NiPdAg2O4 in No. 10, biaxial ε∥ = +1%, (001) plane by PBE0 → V/N 12.7 Å^3/atom
NbCr3 in No. 71 by MACE-MPA-0 (machine-learned potential) → V/N 13.6 Å^3/atom